Calculated properties

Crystal  System  Method  Remark  Shortest B–N interatomic distance involving the solute [Å]  B solute charge from Bader analysis [e]  Atomic volume of the B solute (Voronoi) [Å^3]
B substituting for Si at the coincidence interface of Si-terminated CoSi2(111) with N-terminated WC-type TaN(0001)  most stable site, one solute atom per 0.86 nm², matched at 7:12 surface cells, rotated by 10.9°, TaN strained by -2.2% and -2.2%  DFT (r2SCAN)  an idealized interface, with no sites tried inside the TaN; a lower structure may exist; the clean interface may be only metastable  1.43  0.63  9.6
B at the coincidence interface of Rh(111) with TiN(001)  most stable site, one solute atom per 1.00 nm², matched at 16:11 surface cells, rotated by 4.3°, TiN strained by 2.4% and -0.8%  DFT (r2SCAN)  an idealized interface, with no sites tried inside the TiN  1.42  0.84  8.5